Si0.5Ge0.5(100)-(2×1), with one H on each dimer atom, N atom (in C2H6N; bonded to 2 C, and to Si of the surface) of reacted Sn(NMe2)4 (split into C6H18N3Sn (on Ge) and C2H6N (on Si)), coverage 0.82 per nm²; r2SCAN+rVV10 (remark: one random arrangement of the alloy; other products may be lower); N-C bond length (min): 1.45 Å; maximum N–C bond length: 1.46 Å; N–Si bond length to the surface: 1.73 Å; height relative to the topmost heavy atom of the surface before adsorption: 1.6 Å
OH-terminated m-HfO2(-111) (terminal OH: 2.3 nm⁻², bridging OH: 2.3 nm⁻²), surface Hf atom (bonded to 6 O, and to N of the adsorbate; 1.8 Å below the adsorbate-free surface's top heavy atom; one of 2 alike) beside the adsorbed product of the step O-H* + HfCp(NMe2)3 → O-Hf(NMe2)3* + CpH, surface concentration Γ = 0.76 nm⁻²; r2SCAN+rVV10 (remark: the product may have lower forms); Hf-O bond length (min): 2.09 Å; maximum Hf–O bond length: 2.28 Å; Hf–N bond length to the adsorbate: 2.35 Å
bare Mo(110), F atom (in F4W; bonded to W) of the adsorbed product of the step WF5* → WF4* + F* (earlier: WF6 dissociates at its bond to F), coverage 0.89 per nm²; r2SCAN ΔSCF on r2SCAN+rVV10 geometries (remark: not checked against measurements; the product may have lower forms); F 1s binding energy shift relative to F bonded to W in gas-phase WF6 (work function of the adsorbate-free surface added): -4.07 eV; initial-state term of ΔEB(F 1s) relative to F attached to W in WF6 gas, after adding the work function Φ of the adsorbate-free surface: -1.21 eV; F 1s final-state shift (screening part only) vs. W-bonded F in WF6(g), after adding the adsorbate-free surface work function: -2.86 eV
BaO (halite structure), stress-free, space group Fm-3m; r2SCAN+rVV10 (remark: not checked against measurements); average distance from Ba to its bonded neighbors: 2.761 Å; effective coordination number of Ba: 6
a-Al2O3/a-SiO2 stack, O atom (bonded to 1 Si at 1.73 Å and 2 Al at 1.83 to 1.85 Å; 4.2 Å from the defect's centre; 1.3 Å into the amorphous Al2O3 from the interface) at an O vacancy with added H (charge -1; 1.2 Å into the amorphous Al2O3 from the interface) in a stack; r2SCAN ΔSCF on HSE06 geometries (remark: atoms' shifts narrowly missed their lab check; one small model of the interface; atoms move off their sites); O 1s BE shift (reference: mean peak position inside the amorphous Al2O3, defect absent): -0.47 eV
sinoite (Si2N2O), C incorporated on the N sublattice, charge 0, spin 1/2, about C1 symmetry, nucleus: O with 2 Si at 1.62 Å, 2.76 Å from the atom with the most spin; hybrid DFT (HSE06); ¹⁷O isotropic hyperfine coupling constant: -19.0 MHz; axial component of the ¹⁷O hyperfine tensor, (A∥ − A_iso)/2: -3.17 MHz; eQV_zz/h at the ¹⁷O nucleus: -5.17 MHz; EFG asymmetry (Vxx − Vyy)/Vzz: 0.14; Voronoi atomic spin population ρ: 0.021 electrons; local s-channel spin population (PAW-sphere projection): 0.002 electrons
gas-phase reaction Bi(OtBu)3 → Bi(OH)(OtBu)2 + Me2C=CH2; transition-state theory on ωB97M(2)//PBE0-D3(BJ) (remark: not checked against measurements); common logarithm of the unimolecular rate coefficient in the high-pressure limit (s⁻¹), 200 °C: -11.9; common logarithm of the unimolecular rate coefficient in the high-pressure limit (s⁻¹), 300 °C: -7.4; common logarithm of the unimolecular rate coefficient in the high-pressure limit (s⁻¹), 400 °C: -4.2
gas-phase reaction MgCp2(NHMe2) → MgCp2 + HNMe2; a collision-limit estimate on r2SCAN-D4//PBE0-D3(BJ) (remark: not checked against measurements); log10(k∞,max/s⁻¹) at 200 °C: 12.3
a-In–Ga–Zn–O with cation ratio In:Ga:Zn = 2:2:1, Ga atom (bonded to 4 O at 1.80 to 1.89 Å), pristine structure from quench run 8; HSE06 on r2SCAN geometries (remark: such values missed their lab check; a learned potential made the glass); ⁷¹Ga quadrupolar coupling constant C_Q: 20.9 MHz
Cu (Fm-3m), [010] step on the (100) surface, one atomic layer in height, derived from (401) without reconstruction, steps separated by terraces of width 7.1 Å; DFT (PBEsol) (remark: the same calculation in r2SCAN+rVV10 missed its lab check); energy to form one repeat length of step edge: 314 meV; step energy per unit length: 88.0 meV/Å
Fe3Al2Si4 (Cmcm), r²SCAN geometry, a < c < b setting; LAK; average Fermi velocity: 5.57 ×10⁵ m/s
a-SiO2 (4.1 OH/nm²), reaction O-[C4H12NSi]* + Ti(NMe2)4 → O-Ti(NMe2)3* + [C4H12NSi]NMe2 (Ti(NMe2)4 = tetrakis(dimethylamido)titanium) at a full inhibitor layer of bis(dimethylamino)dimethylsilane (bound by SiMe2(NMe2)2 + H* → SiC4H12N* + C2H7N; 2.1 per nm²), 1.45 nm² periodic slab, gas held at 10 Pa; transition-state theory on r2SCAN+rVV10 (remark: not checked against measurements; an unconfirmed saddle; one patch of a glass that a learned potential made; the slab has a lower form; with estimated vibrations); log₁₀ of the net reaction rate per surface site (s⁻¹) at 150 °C, side reactions ignored: -23.2; log₁₀ of the net reaction rate per surface site (s⁻¹) at 250 °C, side reactions ignored: -19.5; log₁₀ of the net reaction rate per surface site (s⁻¹) at 350 °C, side reactions ignored: -16.9
m-ZrO2(-111) hydroxylated with 4.5 bridging OH nm⁻², MoCl5 adsorbed on a full inhibitor layer of butanethiol (bound by BuSH + OH* → C4H9S* + H2O; 3.0 per nm²), lateral cell area: 1.33 nm²; transition-state theory on rev-vdW-DF2//r2SCAN+rVV10 (remark: not checked against measurements; with estimated vibrations); Arrhenius E_des for intact molecular desorption at 400 °C: 1.97 eV; log10 of the molecular desorption rate constant in s⁻¹ at 250 °C: -1.2; log10 of the molecular desorption rate constant in s⁻¹ at 400 °C: 3.0; log10 of the molecular desorption rate constant in s⁻¹ at 550 °C: 5.7
gaseous NbCl4I; ωB97X-D3(BJ); dipole moment μ: 0.60 D
a-Al2O3 (7.2 OH/nm²), reaction O-H* + Ru(dmbd)(CO)3 → O-Ru(CO)3(dmbd·H)* (Ru(dmbd)(CO)3 = tricarbonyl(2,3-dimethylbutadiene)ruthenium), 1.11 nm² periodic slab, gas held at 10 Pa; transition-state theory on r2SCAN+rVV10 (remark: this method missed its lab check on sticking probabilities; a lower path may exist; one patch of a glass that a learned potential made; the slab has a lower form; with estimated vibrations); log10(A / s⁻¹) for the reaction from the adsorbed state at 250 °C: 12.7; log10 of the rate constant from the adsorbed state in s⁻¹ at 250 °C: 1.1
β-Si3N4(0001) slab terminated by 6.0 NH2 and 6.0 NH per square nanometer of surface, N atom (in C4H14HfN3; bonded to 2 C and Hf; one of 2 alike) of the adsorbed product of the step N-Hf(NMe2)3* + NH3 → N-Hf(NH2)(NMe2)2* + HNMe2 (earlier: Hf(NMe2)4 binds at N-H and loses NMe2 as HNMe2), surface concentration Γ = 0.67 nm⁻²; HSE06 ΔSCF on r2SCAN+rVV10 geometries (remark: not checked against measurements; the product may have lower forms); N 1s XPS chemical shift vs. N bonded to 2 C and one Hf in gaseous tetrakis(dimethylamido)hafnium: -1.84 eV
the reaction TiCl3* → TiCl2* + Cl* on Si-terminated C54-TiSi2(111); r2SCAN+rVV10//rev-vdW-DF2 (remark: this method puts whole depositions too far uphill); ΔE of reaction with adsorbates at infinite separation: 0.05 eV
a-In2O3, O atom (bonded to 4 In at 2.08 to 2.32 Å), pristine structure from quench run 4; HSE06 on r2SCAN geometries (remark: such values missed their lab check; a learned potential made the glass); ¹⁷O quadrupole coupling C_Q (eQV_zz/h): -2.31 MHz
HCOO* on PhEt-covered Ru(0001) (1.3 PhEt nm⁻²), 1.59 nm² cell, PhEt: ethylbenzene; rev-vdW-DF2; minimum adsorbate–surface O–Ru distance: 2.14 Å; r_max(O–C), adsorbate-internal bonds: 1.27 Å; C–H bond length in the adsorbate: 1.11 Å
a-InGaZnO4, O atom (bonded to 2 In and 1 Ga; 2.82 Å from the defect) at an O vacancy holding one H (charge +1; as H on metal; the missing O was bonded to 1 In, 1 Ga and 1 Zn; nearest metals Ga at 1.8 Å, Zn at 2.1 Å, In at 2.4 Å, Zn at 3.0 Å and Ga at 3.5 Å); DFT (r2SCAN) (remark: not checked against measurements; a learned potential made the glass; includes a lasting rearrangement of the glass; without the cell's charged background, about 0.2 eV higher per unit of positive charge; with the core hole its sign may differ); O 1s binding energy shift without final-state effects, relative to the O average in the defect-free film: 0.42 eV; change in the atom's initial-state O 1s binding energy on introducing the defect: 0.00 eV
an isolated pair of neutral Ni atoms, lowest electronic state found, spin-unrestricted; scalar-relativistic r2SCAN; number of unpaired electrons (nα − nβ) at r = 0.25 Å: 4; number of unpaired electrons (nα − nβ) at r = 0.4 Å: 2; number of unpaired electrons (nα − nβ) at r = 0.45 Å: 0.00; number of unpaired electrons (nα − nβ) at r = 0.5 Å: 2; number of unpaired electrons (nα − nβ) at r = 0.6 Å: 2; number of unpaired electrons (nα − nβ) at r = 0.7 Å: 2
Ni2Si (Pnma), free-standing (001) slab, 0.7 nm thick,, atomic layers: 12, termination: Ni on Si (both faces), unrelaxed first interlayer spacing: 0.64 Å, temperature: 300 K, current direction: [010]; RPBE on rescaled r2SCAN geometries (remark: not checked against measurements); conductance per unit width in the ballistic limit (Fermi energy shifted by -0.2 eV): 5.84 G₀/nm; conductance per unit width in the ballistic limit (Fermi energy shifted by -0.1 eV): 5.72 G₀/nm; conductance per unit width in the ballistic limit (Fermi energy shifted by +0.1 eV): 6.46 G₀/nm; conductance per unit width in the ballistic limit (Fermi energy shifted by +0.2 eV): 7.44 G₀/nm
gas-phase reaction Ta(SiMe3)F4 → TaF4 + SiMe3; r2SCAN-D4//PBE0-D3(BJ) (remark: not checked against measurements); bond dissociation enthalpy (BDE) at 298 K: 228.9 kJ mol⁻¹
Cu single atom on free-standing 1H-phase MoS2 monolayer with one Re dopant occupying one Mo site; rev-vdW-DF2 on r2SCAN+rVV10 geometries (remark: the same calculation in r2SCAN+rVV10 missed its lab check); binding strength at the deepest site, measured from the isolated atom (positive if bound): 1.41 eV; ΔETS for atom permeation, referenced to the gas-phase atom: 1.92 eV; ΔE_min (ref. adatom on pristine sheet): -0.06 eV; ETS for penetration vs. adatom on the pristine sheet: 3.28 eV